HSE06+D3 predicts that monoclinic SbSe2 (space group #12) (+2% isotropic strain within the (001) plane) has a lattice constant a of 16.53 Å, a lattice constant b of 4.128 Å, a lattice constant c of 12.25 Å, a density of 5.535 g/cm³, a mean distance to the nearest neighbour of 2.507 Å and a shortest distance from Se to its first shell of neighbours of 2.359 Å.

r²SCAN gives Y6Ag4AlGa (space group C2/m) (+2.4% biaxial strain in the (010) plane) a lattice constant a of 15.72 Å, a lattice constant b of 5.008 Å, a lattice constant c of 9.064 Å, a density of 6.039 g/cm³, a mean distance to the nearest neighbour of 3.094 Å and a shortest distance from Y to its first shell of neighbours of 3.063 Å.